Relaxed structures from a DFT study of these cases:
- an O vacancy with 2 N in place of 2 O beside it near the interface of SiO2 on the polar faces of GaN
- an O vacancy near the interface of SiO2 on the polar faces of GaN

They can include metastable forms and reference structures, such as a clean host or a free molecule. Learned potentials proposed many of the starting structures, and made any amorphous part.

A periodic cell (Ga79H6N77O70Si33, charge +2), relaxed in r2SCAN:
265
Lattice="11.4786 0 0 -0.4415 11.4701 0 0.483 -0.349 25.1699" pbc="T T T"
N 2.301 8.856 0.439
N 8.456 7.212 0.526
N 4.597 11.125 0.609
N 9.383 4.191 0.709
N 6.252 4.894 0.749
N 3.227 5.742 0.723
N 0.117 6.487 0.722
N 5.41 8.025 0.69
N 10.71 9.572 0.837
N 1.891 0.469 0.858
N 10.319 1.195 0.916
N 7.202 1.936 0.901
N 1.013 3.477 0.86
N 7.724 10.366 0.856
N 4.114 2.73 0.965
Ga 4.071 9.358 1.217
Ga 8.019 5.441 1.274
Ga 1.879 7.072 1.263
Ga 10.254 7.743 1.256
Ga 7.199 8.56 1.331
Ga 1.029 10.098 1.324
Ga 6.762 0.125 1.389
Ga 3.721 0.891 1.351
Ga 8.983 2.44 1.44
Ga 2.767 4.005 1.439
Ga 11.124 4.748 1.366
Ga 5.002 6.217 1.373
Ga 0.567 1.713 1.508
Ga 5.885 3.197 1.523
Ga 9.457 10.898 1.502
N 4.098 9.327 3.223
N 3.689 0.899 3.337
N 11.156 4.734 3.331
N 8.07 5.502 3.266
N 4.999 6.265 3.317
N 1.905 7.057 3.252
N 10.258 7.786 3.252
N 7.199 8.545 3.29
N 1.029 10.08 3.291
N 6.762 0.131 3.353
N 0.595 1.687 3.435
N 8.964 2.445 3.398
N 5.882 3.199 3.44
N 2.779 3.986 3.376
N 9.427 10.856 3.431
Ga 3.227 5.784 3.939
Ga 0.129 6.535 3.902
Ga 8.517 7.267 3.939
Ga 5.421 8.06 3.92
Ga 2.358 8.824 3.93
Ga 10.751 9.548 3.947
Ga 1.925 0.384 3.967
Ga 10.3 1.179 4.029
Ga 7.204 1.909 4.012
Ga 4.1 2.686 3.998
Ga 1.011 3.487 3.998
Ga 9.384 4.247 3.966
Ga 6.328 5.004 3.982
Ga 7.644 10.323 3.972
Ga 4.555 11.086 3.956
N 1.919 0.385 5.935
N 1.019 3.479 5.941
N 9.388 4.244 5.926
N 6.327 5.005 5.936
N 3.247 5.778 5.889
N 0.141 6.538 5.883
N 8.524 7.276 5.911
N 5.437 8.058 5.898
N 2.364 8.837 5.902
N 10.76 9.566 5.909
N 7.65 10.328 5.937
N 4.565 11.092 5.928
N 10.311 1.17 5.99
N 7.201 1.92 5.957
N 4.107 2.696 5.955
Ga 3.683 0.898 6.55
Ga 8.962 2.456 6.548
Ga 2.789 4.008 6.531
Ga 11.159 4.753 6.521
Ga 1.921 7.045 6.502
Ga 10.284 7.803 6.542
Ga 9.428 10.824 6.541
Ga 6.77 0.136 6.565
Ga 0.624 1.685 6.551
Ga 5.887 3.22 6.56
Ga 8.075 5.509 6.6
Ga 5.003 6.277 6.559
Ga 7.202 8.544 6.558
Ga 4.126 9.318 6.572
Ga 1.026 10.082 6.573
N 1.947 7.049 8.439
N 6.782 0.147 8.533
N 3.692 0.901 8.515
N 0.663 1.692 8.537
N 8.966 2.439 8.499
N 5.892 3.22 8.52
N 2.785 4.027 8.473
N 11.152 4.746 8.475
N 5.021 6.268 8.525
N 10.279 7.824 8.509
N 7.215 8.542 8.525
N 9.444 10.822 8.51
N 8.071 5.492 8.582
N 4.14 9.321 8.563
N 1.019 10.091 8.571
Ga 10.325 1.166 8.986
Ga 0.173 6.55 9.011
Ga 4.093 2.732 9.061
Ga 1.036 3.535 9.099
Ga 2.346 8.795 9.145
Ga 7.669 10.327 9.132
Ga 4.581 11.127 9.145
Ga 1.967 0.381 9.181
Ga 7.204 1.94 9.153
Ga 9.408 4.205 9.157
Ga 6.291 4.984 9.239
Ga 3.251 5.789 9.167
Ga 8.535 7.278 9.195
Ga 5.475 8.019 9.186
Ga 10.742 9.567 9.238
N 10.419 1.169 10.903
N 4.042 2.761 10.949
N 0.224 6.572 10.883
N 7.201 1.931 11.139
N 0.995 3.559 11.115
N 9.406 4.139 11.134
N 3.261 5.801 11.091
N 2.364 8.815 11.107
N 7.689 10.338 11.068
N 8.529 7.25 11.179
N 5.485 8.036 11.201
N 4.57 11.136 11.169
N 1.998 0.414 11.296
N 6.241 4.951 11.258
N 10.736 9.559 11.336
Ga 0.654 1.737 11.378
Ga 4.131 9.317 11.469
Ga 11.136 4.885 11.612
Ga 6.815 0.13 11.736
Ga 9.026 2.313 11.694
Ga 5.771 3.119 11.729
Ga 10.349 7.628 11.712
Ga 9.401 10.962 11.698
Ga 3.801 1.06 11.777
Ga 2.799 4.046 11.777
Ga 8.043 5.425 11.771
Ga 1.91 7.006 11.798
Ga 7.26 8.579 11.827
Ga 1.086 10.042 11.921
Ga 4.939 6.273 11.971
N 9.275 0.892 13.107
O 10.627 6.041 13.079
O 4.896 1.984 13.21
H 2.765 3.934 13.297
H 1.696 6.904 13.303
O 6.962 -0.027 13.542
O 8.169 5.281 13.559
O 7.268 8.861 13.639
O 1.304 9.75 13.69
O 4.787 6.408 13.789
Si 9.591 5.547 14.251
Si 6.972 10.187 14.485
Si 9.523 0.639 14.738
Si 4.924 2.39 14.815
O 6.057 3.571 14.863
O 10.08 4.151 14.893
O 3.129 8.106 14.898
Si 2.262 9.477 14.956
O 3.359 10.696 14.968
Si 3.911 6.695 15.123
O 8.402 10.738 15.164
O 3.479 2.907 15.307
O 2.811 5.492 15.31
O 9.615 6.762 15.317
N 10.597 1.549 15.504
O 0.95 3.543 15.648
O 5.842 10.096 15.627
O 5.381 1.145 15.736
Si 10.881 3.177 15.918
Si 2.474 4.031 15.92
O 7.363 5.766 16.036
Si 4.571 11.053 15.991
Si 6.739 4.259 16.176
O 1.42 9.503 16.314
O 4.768 6.789 16.537
Si 8.496 6.871 16.474
O 7.843 3.208 16.716
O 8.107 8.438 16.677
O 10.399 9.848 16.901
O 5.559 4.415 17.274
O 10.3 3.318 17.447
O 2.592 4.088 17.505
Si 0.402 9.566 17.544
Si 8.913 9.59 17.519
O 4.141 10.785 17.512
O 7.961 10.889 17.727
Si 5.232 5.911 17.851
O 9.098 6.408 17.897
Si 8.773 3.142 18.059
O 0.438 8.149 18.341
O 0.848 10.78 18.537
O 6.575 6.375 18.683
O 8.558 1.748 18.825
Si 2.7 4.845 18.915
O 4.022 5.792 18.907
Si 4.795 -0.18 19.044
Si 7.925 0.273 19.039
O 9.267 9.136 19.037
O 8.31 4.302 19.094
Si 8.103 5.917 19.087
O 6.332 0.294 19.17
O 1.411 5.784 19.178
O 3.897 1.15 19.272
Si 0.943 7.271 19.61
O 2.829 3.639 19.961
O 3.961 10.048 20.027
Si 1.117 -0.167 20.073
O 1.563 1.374 20.308
Si 3.038 2.081 20.294
O 2.227 8.014 20.251
Si 9.352 10.057 20.38
O 8.061 11.029 20.378
O 8.567 6.559 20.485
O 10.612 11.063 20.47
O 11.199 7.089 20.675
Si 2.808 9.354 20.947
O 1.601 10.427 21.064
Si 9.737 7.322 21.315
O 9.433 8.906 21.495
O 3.891 2.161 21.667
O 5.396 0.062 22.319
O 3.221 8.938 22.471
Si 4.802 1.477 22.788
O 9.653 6.733 22.847
O 5.713 8.962 23.403
O 6.011 2.265 23.547
O 4.925 4.471 23.501
O 11.073 4.569 23.543
O 1.114 7.637 23.514
O 9.767 2.215 23.637
O 8.373 4.41 23.632
O 2.327 5.029 23.57
O 1.126 1.196 23.742
O 6.97 6.552 23.666
O 7.787 -0.245 23.815
O 4.28 6.902 23.797
Si 2.273 8.699 23.785
O 9.914 10.645 23.831
Ga 5.602 10.7 23.786
O 3.711 0.986 23.945
Ga 0.758 5.888 23.923
O 8.3 8.632 23.85
O 1.612 10.191 23.89
Si 9.797 3.758 24.05
Ga 6.617 4.038 23.965
Si 8.524 7.047 23.957
Ga 10.86 0.887 24.105
Si 3.773 5.38 24.095
Si 5.734 7.561 24.087
Si 2.304 0.268 24.266
Si 8.447 10.168 24.252
H 7.673 1.551 25.045
H 1.502 3.074 25.006
H 11.138 9.346 24.99
H 4.676 2.406 25.119

A periodic cell (Ga79H6N77O70Si33, charge +2), relaxed in r2SCAN:
265
Lattice="11.4786 0 0 -0.4415 11.4701 0 0.483 -0.349 25.1699" pbc="T T T"
N 2.309 8.854 0.429
N 8.463 7.21 0.508
N 4.599 11.123 0.607
N 9.386 4.19 0.704
N 6.255 4.89 0.748
N 3.228 5.739 0.717
N 0.123 6.487 0.714
N 5.414 8.018 0.683
N 1.895 0.469 0.843
N 10.715 9.571 0.825
N 7.725 10.361 0.846
N 10.319 1.194 0.908
N 7.202 1.933 0.9
N 1.014 3.474 0.852
N 4.114 2.728 0.962
Ga 10.258 7.742 1.244
Ga 4.075 9.354 1.211
Ga 3.721 0.889 1.349
Ga 8.022 5.441 1.265
Ga 1.884 7.07 1.257
Ga 7.202 8.555 1.318
Ga 1.035 10.096 1.309
Ga 6.764 0.12 1.386
Ga 8.984 2.439 1.436
Ga 2.766 4.002 1.434
Ga 11.127 4.747 1.359
Ga 5.001 6.213 1.369
Ga 0.568 1.708 1.497
Ga 5.883 3.192 1.522
Ga 9.459 10.896 1.492
N 1.904 7.05 3.249
N 10.257 7.78 3.241
N 4.096 9.322 3.218
N 3.683 0.893 3.334
N 11.152 4.726 3.325
N 8.065 5.497 3.261
N 4.99 6.259 3.314
N 7.193 8.54 3.278
N 1.028 10.074 3.279
N 6.756 0.126 3.351
N 0.588 1.679 3.424
N 8.957 2.44 3.396
N 5.872 3.191 3.441
N 2.772 3.978 3.371
N 9.423 10.849 3.421
Ga 3.219 5.772 3.943
Ga 0.125 6.527 3.895
Ga 8.512 7.265 3.926
Ga 5.417 8.054 3.916
Ga 2.354 8.819 3.925
Ga 10.749 9.543 3.939
Ga 1.919 0.378 3.966
Ga 10.294 1.172 4.025
Ga 7.197 1.902 4.012
Ga 4.087 2.679 4.003
Ga 1.006 3.475 3.994
Ga 9.382 4.241 3.964
Ga 6.319 4.999 3.973
Ga 7.641 10.317 3.965
Ga 4.548 11.081 3.956
N 1.906 0.379 5.928
N 1.007 3.457 5.932
N 9.38 4.241 5.928
N 6.308 4.999 5.925
N 3.232 5.756 5.896
N 0.135 6.521 5.877
N 8.513 7.277 5.895
N 5.427 8.049 5.896
N 2.358 8.827 5.896
N 10.755 9.556 5.9
N 7.642 10.322 5.929
N 4.552 11.087 5.927
N 10.294 1.163 5.982
N 7.184 1.914 5.96
N 4.082 2.686 5.961
Ga 8.949 2.448 6.545
Ga 5.86 3.216 6.549
Ga 11.164 4.732 6.52
Ga 1.914 7.039 6.498
Ga 10.277 7.79 6.526
Ga 9.422 10.816 6.538
Ga 6.757 0.122 6.562
Ga 3.662 0.885 6.567
Ga 0.606 1.669 6.567
Ga 2.757 3.99 6.559
Ga 8.055 5.513 6.574
Ga 4.986 6.269 6.561
Ga 7.191 8.543 6.556
Ga 4.117 9.312 6.574
Ga 1.022 10.079 6.574
N 1.944 7.038 8.434
N 6.769 0.127 8.532
N 3.665 0.882 8.533
N 0.621 1.655 8.536
N 8.935 2.448 8.505
N 5.847 3.221 8.506
N 2.724 3.994 8.509
N 11.169 4.709 8.476
N 8.032 5.51 8.545
N 4.992 6.257 8.529
N 10.274 7.788 8.488
N 7.202 8.548 8.524
N 9.444 10.805 8.499
N 4.135 9.313 8.562
N 1.024 10.084 8.559
Ga 10.3 1.149 9.014
Ga 0.175 6.52 8.993
Ga 7.147 1.933 9.098
Ga 4.055 2.715 9.073
Ga 9.395 4.256 9.076
Ga 2.342 8.788 9.143
Ga 1.924 0.384 9.242
Ga 0.988 3.439 9.207
Ga 6.267 4.977 9.233
Ga 3.22 5.76 9.174
Ga 8.519 7.283 9.181
Ga 5.464 8.01 9.189
Ga 10.754 9.535 9.202
Ga 7.681 10.327 9.153
Ga 4.567 11.116 9.161
N 10.241 1.181 10.932
N 0.244 6.513 10.864
N 4.004 2.739 10.96
N 9.379 4.249 11.048
N 7.14 1.951 11.101
N 3.233 5.746 11.103
N 2.38 8.788 11.102
N 7.741 10.344 11.091
N 0.905 3.395 11.245
N 6.222 4.944 11.249
N 8.518 7.263 11.163
N 5.484 8.021 11.199
N 10.794 9.47 11.244
N 4.592 11.129 11.203
N 1.954 0.389 11.286
Ga 8.934 2.458 11.327
Ga 4.137 9.307 11.488
Ga 11.145 4.837 11.62
Ga 5.72 3.123 11.744
Ga 10.356 7.582 11.664
Ga 9.502 10.886 11.734
Ga 6.853 0.144 11.755
Ga 3.762 1.031 11.764
Ga 0.455 1.522 11.817
Ga 2.728 3.981 11.8
Ga 8.008 5.465 11.761
Ga 1.909 6.99 11.783
Ga 7.257 8.597 11.831
Ga 1.095 10.028 11.919
Ga 4.918 6.255 11.96
O 10.629 6.041 13.048
N 11.005 0.204 13.208
O 4.919 2.009 13.215
H 2.776 3.938 13.324
H 1.698 6.907 13.297
O 7.298 0.161 13.501
O 8.178 5.296 13.544
O 7.251 8.953 13.619
O 1.436 9.768 13.677
O 4.815 6.402 13.778
Si 9.6 5.564 14.232
Si 7.163 10.341 14.43
Si 10.301 0.245 14.715
Si 4.954 2.445 14.812
O 6.064 3.648 14.853
O 10.104 4.182 14.886
O 3.173 8.108 14.895
Si 2.386 9.518 14.945
O 3.539 10.681 14.926
O 8.692 10.677 15.018
Si 3.953 6.702 15.115
O 3.497 2.937 15.305
O 2.838 5.518 15.311
O 9.647 6.789 15.287
N 10.557 1.624 15.498
O 6.071 10.287 15.617
O 5.421 1.225 15.748
O 0.969 3.586 15.659
Si 10.897 3.222 15.926
Si 2.497 4.06 15.922
O 7.385 5.836 16.02
Si 4.716 11.111 15.97
Si 6.767 4.322 16.161
O 1.54 9.623 16.305
O 4.808 6.824 16.523
Si 8.542 6.915 16.457
O 7.88 3.291 16.705
O 8.216 8.494 16.668
O 10.511 9.959 16.822
O 5.596 4.463 17.273
O 10.334 3.377 17.456
O 2.626 4.122 17.506
Si 0.501 9.624 17.519
Si 9.022 9.662 17.474
O 4.241 10.801 17.476
O 8.069 10.955 17.673
Si 5.269 5.958 17.844
O 9.136 6.434 17.879
Si 8.799 3.2 18.046
O 0.506 8.181 18.265
O 0.902 10.813 18.552
O 6.611 6.432 18.669
O 8.594 1.802 18.806
Si 2.745 4.888 18.91
O 4.055 5.851 18.896
Si 4.866 -0.161 19.012
Si 7.996 0.314 18.99
O 9.435 9.23 18.984
O 6.406 0.303 19.138
O 8.336 4.347 19.099
Si 8.133 5.96 19.071
O 3.967 1.171 19.247
O 1.453 5.823 19.177
Si 0.977 7.319 19.569
O 2.913 3.681 19.951
O 4.022 10.068 19.999
Si 1.189 -0.111 20.084
O 2.244 8.085 20.213
O 1.631 1.433 20.279
Si 3.116 2.118 20.267
O 8.139 11.067 20.325
Si 9.439 10.114 20.357
O 8.592 6.62 20.46
O 10.692 11.121 20.511
O 11.221 7.151 20.624
Si 2.863 9.396 20.931
O 1.693 10.504 21.072
Si 9.767 7.368 21.291
O 9.463 8.952 21.463
O 3.959 2.185 21.645
O 5.398 0.056 22.322
O 3.249 8.938 22.452
Si 4.828 1.482 22.785
O 9.674 6.76 22.817
O 5.722 8.96 23.406
O 4.932 4.461 23.504
O 11.075 4.581 23.539
O 1.137 7.636 23.494
O 9.773 2.222 23.628
O 6.038 2.257 23.555
O 8.382 4.426 23.63
O 2.334 5.023 23.563
O 1.127 1.19 23.729
O 6.979 6.555 23.651
O 7.793 -0.244 23.808
O 4.286 6.897 23.788
O 8.313 8.633 23.831
Si 2.296 8.698 23.764
O 9.92 10.646 23.825
Ga 5.608 10.698 23.787
O 3.711 1.01 23.928
Ga 0.771 5.891 23.916
Si 8.537 7.047 23.933
O 1.639 10.192 23.873
Si 9.804 3.764 24.044
Ga 6.626 4.033 23.962
Ga 10.861 0.89 24.095
Si 3.78 5.375 24.089
Si 5.742 7.556 24.079
Si 2.314 0.272 24.249
Si 8.452 10.167 24.241
H 7.668 1.549 25.043
H 1.505 3.074 24.998
H 11.141 9.346 24.978
H 4.674 2.403 25.116

A periodic cell (Ga79H6N77O70Si33, charge +2), relaxed in r2SCAN:
265
Lattice="11.4786 0 0 -0.4415 11.4701 0 0.483 -0.349 25.1699" pbc="T T T"
N 2.292 8.856 0.438
N 8.446 7.212 0.52
N 4.582 11.123 0.613
N 9.369 4.192 0.711
N 3.212 5.742 0.723
N 0.106 6.489 0.719
N 5.397 8.02 0.691
N 6.238 4.892 0.754
N 10.697 9.572 0.833
N 1.878 0.469 0.85
N 10.302 1.196 0.916
N 7.185 1.935 0.906
N 0.997 3.477 0.858
N 7.709 10.364 0.854
N 4.096 2.729 0.967
Ga 4.059 9.355 1.219
Ga 8.005 5.443 1.274
Ga 1.867 7.072 1.264
Ga 10.241 7.743 1.252
Ga 7.185 8.557 1.327
Ga 1.017 10.097 1.317
Ga 6.747 0.122 1.392
Ga 3.705 0.89 1.353
Ga 8.967 2.441 1.442
Ga 2.75 4.005 1.44
Ga 11.111 4.75 1.364
Ga 4.984 6.216 1.376
Ga 0.553 1.71 1.503
Ga 5.866 3.195 1.528
Ga 9.443 10.897 1.499
N 10.239 7.782 3.248
N 4.078 9.325 3.226
N 3.665 0.897 3.338
N 11.135 4.73 3.33
N 8.047 5.501 3.268
N 4.973 6.264 3.32
N 1.886 7.054 3.254
N 7.175 8.543 3.286
N 1.011 10.077 3.286
N 6.738 0.129 3.357
N 0.571 1.682 3.43
N 8.939 2.444 3.402
N 5.854 3.196 3.446
N 2.756 3.983 3.376
N 9.406 10.852 3.428
Ga 0.109 6.531 3.903
Ga 8.495 7.269 3.935
Ga 5.4 8.057 3.926
Ga 2.337 8.822 3.934
Ga 10.733 9.544 3.946
Ga 1.902 0.38 3.971
Ga 10.277 1.175 4.029
Ga 7.179 1.906 4.016
Ga 4.069 2.682 4.009
Ga 0.989 3.479 3.998
Ga 9.364 4.246 3.969
Ga 6.301 5.003 3.981
Ga 3.202 5.777 3.95
Ga 7.622 10.32 3.972
Ga 4.53 11.085 3.964
N 1.888 0.383 5.932
N 0.989 3.463 5.936
N 9.362 4.247 5.932
N 6.289 5.006 5.933
N 3.214 5.764 5.903
N 0.118 6.527 5.882
N 8.495 7.282 5.903
N 5.41 8.054 5.905
N 2.34 8.833 5.904
N 10.739 9.558 5.906
N 7.621 10.326 5.934
N 4.532 11.093 5.934
N 10.276 1.166 5.986
N 7.164 1.919 5.964
N 4.063 2.692 5.966
Ga 8.93 2.454 6.543
Ga 11.146 4.739 6.527
Ga 1.895 7.044 6.509
Ga 10.259 7.793 6.537
Ga 9.402 10.815 6.537
Ga 6.738 0.127 6.569
Ga 3.643 0.891 6.576
Ga 0.59 1.675 6.567
Ga 5.84 3.223 6.555
Ga 2.739 3.997 6.566
Ga 8.036 5.519 6.582
Ga 4.967 6.276 6.573
Ga 7.173 8.548 6.569
Ga 4.099 9.318 6.583
Ga 1.004 10.084 6.584
N 1.923 7.048 8.444
N 6.75 0.134 8.538
N 3.642 0.892 8.539
N 0.602 1.664 8.533
N 8.916 2.454 8.502
N 5.827 3.231 8.511
N 2.706 4.006 8.513
N 11.149 4.72 8.477
N 4.974 6.268 8.541
N 10.254 7.795 8.499
N 7.184 8.554 8.537
N 9.424 10.8 8.494
N 8.014 5.518 8.552
N 4.117 9.321 8.569
N 1.004 10.093 8.567
Ga 10.28 1.145 8.983
Ga 0.156 6.527 9.007
Ga 7.126 1.941 9.101
Ga 4.035 2.725 9.079
Ga 9.377 4.263 9.08
Ga 0.968 3.449 9.208
Ga 6.25 4.986 9.243
Ga 3.202 5.771 9.185
Ga 8.501 7.288 9.197
Ga 5.446 8.022 9.204
Ga 2.324 8.799 9.154
Ga 10.738 9.54 9.215
Ga 7.664 10.335 9.161
Ga 4.543 11.125 9.167
Ga 1.901 0.395 9.259
N 10.222 1.184 10.89
N 0.219 6.526 10.878
N 3.984 2.754 10.965
N 9.36 4.25 11.045
N 7.119 1.964 11.101
N 3.214 5.765 11.117
N 2.359 8.806 11.109
N 7.732 10.363 11.101
N 0.889 3.415 11.23
N 8.501 7.269 11.186
N 5.472 8.041 11.217
N 4.565 11.143 11.202
N 1.922 0.413 11.298
Ga 8.917 2.459 11.324
N 6.207 4.954 11.256
N 10.772 9.489 11.257
Ga 4.117 9.322 11.5
Ga 11.128 4.842 11.621
Ga 6.828 0.156 11.747
Ga 10.34 7.598 11.671
Ga 9.508 10.903 11.728
Ga 3.734 1.046 11.772
Ga 0.419 1.573 11.83
Ga 5.7 3.134 11.752
Ga 2.707 3.996 11.802
Ga 7.996 5.465 11.779
Ga 1.886 7.008 11.795
Ga 7.249 8.617 11.852
Ga 1.078 10.048 11.931
Ga 4.907 6.268 11.968
O 10.629 5.98 13.073
N 10.917 0.464 13.179
O 4.885 2.022 13.22
H 2.735 3.946 13.328
H 1.661 6.944 13.308
O 7.217 0.194 13.501
O 8.169 5.256 13.558
O 7.293 9.005 13.634
O 1.409 9.788 13.69
O 4.838 6.398 13.788
Si 9.603 5.471 14.246
Si 7.155 10.399 14.433
Si 10.253 0.428 14.691
Si 4.926 2.452 14.818
O 10.065 4.037 14.844
O 3.198 8.127 14.848
O 6.037 3.652 14.86
Si 2.379 9.52 14.939
O 3.526 10.692 14.93
O 8.674 10.827 14.99
Si 3.966 6.724 15.113
O 3.47 2.952 15.309
O 2.847 5.544 15.316
O 9.68 6.669 15.331
O 6.071 10.313 15.628
O 0.952 3.662 15.656
O 5.391 1.236 15.762
N 10.79 1.522 15.767
Si 2.493 4.092 15.928
Si 10.914 3.204 15.965
O 7.369 5.83 16.033
Si 4.702 11.118 15.976
Si 6.74 4.322 16.169
O 1.558 9.566 16.315
O 4.804 6.852 16.532
Si 8.552 6.883 16.465
O 8.246 8.473 16.631
O 7.841 3.277 16.715
O 10.522 9.887 16.845
O 5.569 4.479 17.279
O 10.289 3.445 17.461
O 2.61 4.142 17.511
Si 0.512 9.586 17.524
Si 9.037 9.623 17.483
O 4.229 10.793 17.479
O 8.091 10.927 17.673
Si 5.254 5.977 17.851
O 9.114 6.428 17.907
Si 8.766 3.208 18.055
O 0.518 8.153 18.293
O 0.925 10.782 18.549
O 6.59 6.444 18.687
O 8.591 1.793 18.791
Si 2.742 4.888 18.924
O 4.038 5.868 18.901
Si 4.872 -0.18 19.016
Si 8.008 0.297 18.979
O 9.405 9.184 19.003
O 6.416 0.274 19.125
O 8.284 4.341 19.114
Si 8.106 5.958 19.093
O 1.445 5.803 19.227
O 3.984 1.156 19.264
Si 0.975 7.303 19.604
O 2.931 3.668 19.945
O 4.027 10.05 20.006
Si 1.194 -0.127 20.07
O 1.627 1.423 20.255
Si 3.115 2.103 20.265
O 2.239 8.072 20.254
O 8.148 11.066 20.323
Si 9.434 10.095 20.358
O 8.575 6.607 20.485
O 10.698 11.091 20.493
O 11.211 7.14 20.651
Si 2.864 9.393 20.945
O 1.701 10.511 21.076
Si 9.754 7.361 21.307
O 9.454 8.947 21.48
O 3.931 2.175 21.66
O 5.392 0.057 22.326
O 3.245 8.952 22.474
Si 4.809 1.477 22.792
O 9.664 6.757 22.837
O 5.715 8.96 23.411
O 4.916 4.463 23.509
O 11.062 4.576 23.547
O 1.127 7.635 23.499
O 9.755 2.22 23.637
O 6.016 2.258 23.564
O 8.366 4.422 23.636
O 2.319 5.024 23.57
O 1.113 1.195 23.738
O 6.966 6.554 23.662
O 7.778 -0.242 23.817
O 4.273 6.898 23.794
O 8.298 8.634 23.842
Si 2.28 8.702 23.774
O 9.905 10.648 23.835
Ga 5.593 10.696 23.793
O 3.7 0.995 23.937
Ga 0.754 5.892 23.919
Si 8.523 7.049 23.946
O 1.61 10.19 23.883
Ga 6.61 4.035 23.968
Ga 10.847 0.891 24.102
Si 9.787 3.763 24.051
Si 3.764 5.376 24.095
Si 5.728 7.556 24.087
Si 8.437 10.169 24.249
Si 2.296 0.27 24.256
H 7.651 1.551 25.049
H 1.488 3.075 25.003
H 11.124 9.347 24.986
H 4.658 2.406 25.121
